Within rev-vdW-DF2//r²SCAN+rVV10, the reaction O-H* + MoO2Cl2 → O-MoO2Cl* + HCl at a full inhibitor layer of butyl(dimethylamino)dimethylsilane (bound by SiMe2(nBu)(NMe2) + H* → SiC6H15* + C2H7N; 2.1 per nm²) on a-SiO2 (4.1 OH/nm²) (1.45 nm² cell) (remark: not checked against measurements; one patch of a glass that a learned potential made; the slab has a lower form) is found to have an apparent barrier (transition state vs. separated reactants) of 0.56 eV, a barrier height measured from the adsorbed state of 1.02 eV, a ΔE, separated reactants → adsorbed products of 0.25 eV and a net reaction energy with reactants and products at infinite separation of 0.14 eV. The reaction Hf(OtBu)4 → Hf(OtBu)3* + OtBu* (Hf(OtBu)4 = tetrakis(tert-butoxo)hafnium) at a full inhibitor layer of butanal (bound by butanal → C4H7O* + ½ H2; 3.8 per nm²) on bare ruthenium(0001) (1.57 nm² cell) was studied in optB88-vdW//r²SCAN+rVV10 (remark: not checked against measurements; the inhibitors move aside, over an unknown barrier), where its apparent barrier (transition state vs. separated reactants) equals 1.94 eV, its barrier height measured from the adsorbed state equals 3.33 eV, its TS energy on the inhibited surface relative to that on the uninhibited surface, each at its best site equals 3.87 eV and its ΔE, separated reactants → adsorbed products equals 0.45 eV. The reaction C6H5S* + H2 → PhSH + H* at a full inhibitor layer of benzenethiol (bound by PhSH + OH* → C6H5S* + H2O; 2.7 per nm²) on a-Al2O3 (7.2 OH/nm²) (1.11 nm² cell) was studied in r²SCAN+rVV10 (remark: this method missed its lab check on layers' densities and losses; a higher saddle may lie on the way; one patch of a glass that a learned potential made; the reference surface relaxed to a lower form; the slab has a lower form), where its apparent barrier (transition state vs. separated reactants) equals 1.22 eV. The reaction O-H* + Hf(NMe2)4 → O-Hf(NMe2)3* + HNMe2 (Hf(NMe2)4 = tetrakis(dimethylamido)hafnium) at a full inhibitor layer of benzenethiol (bound by PhSH + OH* → C6H5S* + H2O; 4.2 per nm²) on a-HfO2 (6.7 OH/nm²) (1.19 nm² cell) was studied in optB88-vdW//r²SCAN+rVV10 (remark: not checked against measurements; from a constrained structure, not a true saddle; one patch of a glass that a learned potential made), where its apparent barrier (transition state vs. separated reactants) equals 2.04 eV, its barrier height measured from the adsorbed state equals 3.04 eV and its TS energy on the inhibited surface relative to that on the uninhibited surface, each at its best site equals 4.05 eV.